Simulation summary

HSE06+D3(BJ) predicts that Si substituting for Te in Sb2Se2Te (R-3m) (1-in-7 replacement) (remark: doubtful: the k-mesh, or the interpolation on it, may be too coarse) has a calculated largest energy gap near the Fermi level of 0.457 eV.
DFT (r2SCAN) gives Sb substituting for Te in CuCo2Te4 (I41/amd) (1 in 16) an a of 7.564 Å, a lattice constant c of 10.68 Å, an avg. dopant–NN distance (4 neighbors) of 2.562 Å and a ΔV/V (per-atom volumes) of -0.303 %.
DFT-PBEsol gives Cu substituting for Mg in MgLa3Bi5 (P63/mcm) (1 in 4) a D(E) averaged from about 0.4 eV below to about 0.4 eV above E_F of 0.580 states/eV per atom.
DFT (r2SCAN) gives the neutral W vacancy (site 2 of 2) in ordered Ta0.5Nb0.5WS4 (P3m1) (36-atom supercell, referenced to the pure elements) (remark: doubtful: it includes the strain energy of another functional's geometry) an energy of formation of 5.6 eV.
r²SCAN+SOC predicts that Ca2SrBa4 (R-3m) (remark: doubtful: it includes the strain energy of another functional's geometry) has a formation energy per atom of 0.0 eV per atom.
HSE12 predicts that a film with its surfaces parallel to the (100) planes of BiAu2Pd2 (ca. 14 Å thick, in the ordered crystal's own setting) has a D(E) averaged from about 0.2 eV below to about 0.2 eV above E_F of 0.333 states/eV per atom.
hybrid DFT (HSE06) predicts that the (110) surface of Rb2AgNiF6 (Fm-3m) (5.9 Å film) (remark: doubtful: it includes the strain energy of another functional's geometry) has a γ_surf of 0.3 J m-2.
DFT-PBEsol predicts that Si substituting for Ga (site 2 of 5) in Ga5InN5As (Cm) (1-in-15 replacement) has an energy of substitution of 0.0 eV.
AM05 predicts that the neutral Sn vacancy (7-fold site) in Sn7Co3 (Im-3m) (in the cobalt-rich limit, using a cell of 40 atoms) (remark: doubtful: it includes the strain energy of another functional's geometry) has an energy of formation of 0.0 eV.
DFT (r2SCAN) predicts that the (100) surface of YCu2Si2 (I4/mmm) (7.9 Å film) has a calculated band gap E_g of 0.0 eV.
sX-LDA predicts that SrO3 (Aea2) has a calculated band gap E_g of 4.5 eV.
HSEsol+SOC predicts that Pt3Ba (R-3m) has a D(E) averaged from about 0.2 eV below to about 0.2 eV above E_F of 0.448 states/eV per atom.
hybrid DFT (HSE06) predicts that Ti8N3O (C2/m) has a D(E) averaged from about 0.4 eV below to about 0.4 eV above E_F of 0.486 states/eV per atom.
M06-2X predicts that Ag3K2RbSb2 (R-3m) has a calculated largest energy gap near the Fermi level of 3.580 eV and a calculated ε(lowest unoccupied) − ε(highest occupied) of 3.580 eV.
OFR2 predicts that the (110) surface of La6CN2 (P-1) (9.2 Å film) has a calculated band gap E_g of 0.0 eV.
vdW-DF2 predicts that Na substituting for Sb (5-fold site) in Sb2AsS2 (C2/m) (1-in-12 replacement) has a calculated largest energy gap near the Fermi level of 0.361 eV and a calculated ε(lowest unoccupied) − ε(highest occupied) of 0.000 eV.
DFT (r2SCAN) gives P substituting for S (site 1 of 3) in AlBiAg2S4 (Pmn2_1) (6.25% P doping) a net magnetic moment of the simulation cell (spin only) of 1 Bohr magnetons and a largest atomic spin magnetic moment of 0.230 Bohr magnetons.
PET-OMat-S (machine-learned potential) gives Si substituting for Ge in Pt2YGe (Pnma) (1-in-8 replacement) an energy of substitution of -0.6 eV.
r²SCAN+SOC gives a neutral C interstitial in ZrHf6C3N4 (C2/m) (42 atoms per supercell) a D(E) averaged from about 0.4 eV below to about 0.4 eV above E_F of 0.238 states/eV per atom.
DFT-PBEsol predicts that the (10-10) surface plane of VMgN2 (R-3m) (6.7-Å-thick slab) has a D(E) averaged from about 0.2 eV below to about 0.2 eV above E_F of 0.376 states/eV per atom, a degree of spin polarisation around E_F of 13.31 % and a largest atomic spin magnetic moment of 0.822 Bohr magnetons.
vdW-DF2 gives the (110) surface plane of AuPdPt4 (P4/mmm) (7.9-Å-thick slab) a D(E) averaged from about 0.2 eV below to about 0.2 eV above E_F of 1.628 states/eV per atom.
DFT (LDA) gives the neutral Te vacancy (site 3 of 3) in W3NbS5Te3 (P3m1) (36-atom supercell, referenced to the pure elements) (remark: doubtful: it includes the strain energy of another functional's geometry) an energy of formation of 1.5 eV.
r²SCAN+rVV10 predicts that Sb substituting for P in MnBaP2Se8 (P-3) (1-in-6 replacement) has a calculated ε(lowest unoccupied) − ε(highest occupied) of 0.000 eV.
optPBE-vdW predicts that P substituting for N (site 1 of 3) in a sheet of copper(II) tetracyanidoborate (1-in-8 replacement) has a net magnetic moment of the simulation cell (spin only) of 1 Bohr magnetons and a largest atomic spin magnetic moment of 0.680 Bohr magnetons.
DFT-PBEsol gives Zn substituting for In in Mg9InSn2 (P4/mmm) (1 in 4) a D(E) averaged from about 0.4 eV below to about 0.4 eV above E_F of 0.385 states/eV per atom.
SCAN predicts that Si2GeC3 (Cm) (remark: doubtful: it includes the strain energy of another functional's geometry) has a formation energy per atom of -0.1 eV per atom.
DFT-PBEsol predicts that the neutral Si vacancy (5-fold site) in FeBaSi3 (I4mm) (25 atoms per supercell) has a D(E) averaged from about 0.4 eV below to about 0.4 eV above E_F of 0.724 states/eV per atom, a degree of spin polarisation around E_F of -15.64 %, a net magnetic moment of the simulation cell (spin only) of 2.042 Bohr magnetons and a largest atomic spin magnetic moment of 1.730 Bohr magnetons.
BEEF-vdW predicts that Pb substituting for Al in AlPtRh2 (I-4m2) (1-in-8 replacement) has a D(E) averaged from about 0.4 eV below to about 0.4 eV above E_F of 1.026 states/eV per atom.
DFT (LDA) gives the (100) surface plane of TlCs2Cl5 (I4mm) (11.6-Å-thick slab) an electron affinity (EA) of 4.7 eV.
N12-SX gives the (010) surface plane of silver indium ditelluride (Pna2_1) (13.6-Å-thick slab) a calculated min. direct gap of 1.595 eV. In the lab, bulk AgInTe2 (I-42d) shows a smallest direct gap of 1.12 eV (300 K, absorption).
PET-MAD-S 1.6+D3(BJ) (machine-learned potential) predicts that neutral S on the Mg site in Zn2MgSSe2 (I-4m2) (54-atom supercell, referenced to the pure elements) has an energy of formation of 4.8 eV.
hybrid DFT (HSE06) gives K2H2AlOF5 (Cmcm) a calculated largest energy gap near the Fermi level of 8.064 eV and a calculated ε(lowest unoccupied) − ε(highest occupied) of 8.064 eV.